Computed values

compound  method  remark  result
CoSi on Si(110), with segregated Al  r²SCAN with HSE06 band edges  this method failed its lab check  electron barrier 0.62 eV; hole barrier 0.50 eV
VRh3 on AlGaN2(000-1)  r²SCAN with HSE06 band edges  this method failed its lab check  electron barrier 1.66 eV; hole barrier 2.53 eV
α-FeSi2 on CdSe(000-1)  r²SCAN with HSE06 band edges  this method failed a lab check: a barrier's change between two contacts on one III–V crystal; this method failed a lab check: a barrier's change between two nitrides or other such compounds on Si or Ge  electron barrier 0.46 eV; hole barrier 0.96 eV
VRh on CdSe(10-10)  r²SCAN with HSE06 band edges  this method failed its lab check  electron barrier -0.06 eV; hole barrier 1.47 eV
Y(0001) on BaF2(110) (fluorite structure)  r²SCAN+rVV10 with HSE06 band edges  -  electron barrier 1.77 eV
cubic DyH2(111) contact on hexagonal MoTe2(0001)  r²SCAN+rVV10 with HSE06 band edges  this method failed a lab check: a barrier's change between two metals on one substrate; 4f levels left out  electron barrier 0.26 eV; hole barrier 0.94 eV
cubic Ta(111) contact on cubic HfO2(111)  r²SCAN+rVV10 with HSE06 band edges  this method failed a lab check: a barrier's change between two metals on one substrate  electron barrier 1.78 eV; hole barrier 3.65 eV
cubic HfRu(100) contact on tetragonal AgLaOS(001)  r²SCAN+rVV10 with HSE06 band edges  this method failed a lab check: a barrier's change between two metals on one substrate  electron barrier -0.01 eV; hole barrier 2.40 eV
monolayer TiS3 on PtTe2  r²SCAN+rVV10 with HSE06 band edges  this method failed a lab check: a barrier's change between two contacts, against spectra  electron barrier 0.295 eV; hole barrier 0.82 eV
amorphous La0.6Ca0.4O1.3 on GaN  r²SCAN with hybrid band edges  a learned potential made the glass; this method failed a lab check: barrier for electrons  electron barrier 1.615 eV
CoSi2 on AlGaSb2(001)  r²SCAN with HSE06 band edges  this method failed a lab check: a barrier's change between two contacts on one III–V crystal; this method failed a lab check: a barrier's change between two nitrides or other such compounds on Si or Ge  electron barrier 0.49 eV; hole barrier 0.36 eV
Y(10-10)/ML h-BN contact  r²SCAN+rVV10 with HSE06 band edges  -  electron barrier 1.314 eV; hole barrier 4.307 eV
W(110) on ZrO2(001) (tetragonal zirconia structure)  r²SCAN+rVV10 with HSE06 band edges  -  electron barrier 1.59 eV
hexagonal WN(10-10) contact on monoclinic LaVO4(011)  r²SCAN+rVV10 with HSE06 band edges  this method failed a lab check: a barrier's change between two metals on one substrate  electron barrier 1.48 eV; hole barrier 3.64 eV
Im-3m V(110) on I-42d CuPN2(110)  r²SCAN+rVV10 with HSE06 band edges  this method failed a lab check: a barrier's change between two metals on one substrate  electron barrier 1.59 eV; hole barrier 1.69 eV
V3Si on Si(110), with interfacial S  r²SCAN with HSE06 band edges  this method failed its lab check  electron barrier 0.36 eV; hole barrier 0.76 eV
V2AlC on AlN(000-1)  r²SCAN with HSE06 band edges  this method failed its lab check  electron barrier 1.78 eV; hole barrier 3.83 eV
BaF2(110) with a Tl(0001) overlayer  r²SCAN+rVV10 with HSE06 band edges  -  electron barrier 3.32 eV
Ca5Au2 on Si(110)  r²SCAN with HSE06 band edges  this method failed its lab check  electron barrier 0.49 eV; hole barrier 0.63 eV
α-FeSi2 on 6H-SiC(0001)  r²SCAN with HSE06 band edges  this method failed its lab check  electron barrier 0.70 eV; hole barrier 2.21 eV
hexagonal Mo2GaC(0001) contact on cubic Cu2O(111)  r²SCAN+rVV10 with HSE06 band edges  this method failed a lab check: a barrier's change between two metals on one substrate  electron barrier 0.72 eV; hole barrier 1.23 eV
tetragonal BaNb4O6(100) contact on orthorhombic FeP2(101)  r²SCAN+rVV10 with HSE06 band edges  this method failed a lab check: a barrier's change between two metals on one substrate  electron barrier 0.92 eV; hole barrier 0.70 eV
cubic Rh2P(111) contact on cubic K2PtCl6(111)  r²SCAN+rVV10 with HSE06 band edges  this method failed a lab check: a barrier's change between two metals on one substrate  electron barrier 0.40 eV; hole barrier 2.52 eV
P42/mnm TaO2(110) on P-4m2 InGaAs2(100) [zincblende (110)]  r²SCAN+rVV10 with HSE06 band edges  this method failed a lab check: a barrier's change between two metals on one substrate  electron barrier -0.06 eV; hole barrier 0.62 eV